a-HfO2/a-SiO2 stack, Hf atom (bonded to 6 O at 2.01 to 2.81 Å; 2.0 Å from the defect's centre; 4.8 Å into the amorphous HfO2 from the other interface) at an O vacancy (charge 0; 5.5 Å into the amorphous HfO2 from the interface) in a stack
functional: HSE06
remark: one small model of the interface
net charge on Hf from ground-state IAO population analysis: 1.28 e